DFT results

Within DFT-LDA, orthorhombic Pb4S3Se (Imm2) is found to have a computed band gap of 0.84 eV.